near-interfacial V_O defect with one S atom added, a-SiO2 on a-InGaZnO4, 1.3 Å into the amorphous InGaZnO4 from interface 1 by r2SCAN meta-GGA (remark: one site in one model; not checked against measurements) => dissociation energy for release of a free S atom, defect charge q = 0 in both initial and final states 4.25 eV
ordinary bond between two Si atoms with extra S close to where SiO2 meets the (001) face of silicon (interface model 3), 1.6 Å into the Si from interface 1 by HISS (remark: one site in one model; not checked against measurements) => dissociation energy for release of a free S atom, defect charge q = 0 in both initial and final states 3.39 eV, energy gained on binding a free sulfur atom when the Fermi level lies at the valence band maximum of silicon 3.39 eV, dissociation energy to release a free S atom with the Fermi level at midgap of Si (positive if bound) 3.39 eV, energy required to remove S as a free atom with E_F at the bottom of the Si conduction band 3.39 eV
near-interfacial V_O defect with one S atom added, a-Al2O3 on a-InGaZnO4, 0.2 Å into the amorphous InGaZnO4 from interface 1 by r2SCAN meta-GGA (remark: one site in one model; a lower structure may be missing; includes a wider rearrangement of the stack; not checked against measurements) => binding energy E_b referenced to an isolated S atom, positive for a bound state, for the Fermi level at the valence band maximum of amorphous InGaZnO4 4.94 eV, energy released on binding a free S atom, with the Fermi level at mid-gap of amorphous InGaZnO4 3.43 eV
near-interfacial V_O defect with one S atom added, a-Al2O3 on a-InGa3Zn2O8, 0.3 Å into the amorphous InGa3Zn2O8 from interface 1 by HSE06 hybrid DFT (remark: one site in one model; includes a wider rearrangement of the stack; a lower structure may be missing; an unsure charge correction; not checked against measurements) => binding energy E_b referenced to an isolated S atom, positive for a bound state, for the Fermi level at the valence band maximum of amorphous InGa3Zn2O8 5.57 eV, energy released on binding a free S atom, with the Fermi level at mid-gap of amorphous InGa3Zn2O8 2.71 eV
near-interfacial V_O defect with one S atom added, a-Al2O3 on a-In3GaZn2O8, 0.4 Å into the amorphous Al2O3 from interface 1 by HSE06 hybrid DFT (remark: one site in one model; a lower structure may be missing; not checked against measurements) => dissociation energy for release of a free S atom, defect charge q = +2 in both initial and final states 0.83 eV, S binding energy with E_F at the conduction band edge of a-In3GaZn2O8 (free-atom reference, positive = bound) 1.88 eV
an O vacancy with added S near the interface of amorphous Al2O3 on amorphous InGaZn4O7, 0.1 Å into the amorphous Al2O3 from interface 1 by HISS (remark: one site in one model; includes a wider rearrangement of the stack; not checked against measurements) => dissociation energy for release of a free S atom, defect charge q = 0 in both initial and final states 5.07 eV, S binding energy with E_F at the conduction band edge of a-InGaZn4O7 (free-atom reference, positive = bound) 5.07 eV
near-interfacial V_O defect with one S atom added, a-HfO2 on a-In3GaZn2O8, 0.5 Å into the amorphous In3GaZn2O8 from interface 1 by r2SCAN meta-GGA (remark: one site in one model; not checked against measurements) => dissociation energy for release of a free S atom, defect charge q = +1 in both initial and final states 3.03 eV, dissociation energy for release of a free S atom, defect charge q = 0 in both initial and final states 3.61 eV, S binding energy with E_F at the conduction band edge of a-In3GaZn2O8 (free-atom reference, positive = bound) 3.61 eV
an O vacancy with added S near the interface of amorphous HfO2 on amorphous InGa3Zn2O8, 0.7 Å into the amorphous InGa3Zn2O8 from interface 1 by HISS (remark: one site in one model; includes a wider rearrangement of the stack; not checked against measurements) => dissociation energy for release of a free S atom, defect charge q = +1 in both initial and final states 3.42 eV, dissociation energy for release of a free S atom, defect charge q = 0 in both initial and final states 4.38 eV, S binding energy with E_F at the conduction band edge of a-InGa3Zn2O8 (free-atom reference, positive = bound) 4.38 eV